[r2SCAN] silicon carbodiimide nitride (Si2CN4) (No. 41), arsenic at the silicon position: Bader charge on As for defect charge state q = +1 = 2.52 e, Bader charge on As for defect charge state q = -1 = 1.58 e
[r2SCAN] wurtzite InN (P63mc), As on In's site: Bader charge on As for defect charge state q = +2 = 2.14 e